DFT results

With LAK, we obtain for tetragonal MoVB2 in I41md, tetragonal a near-Fermi-level density of states (DOS, window half-width ≈ 0.2 eV) of 0.401 states/eV per atom.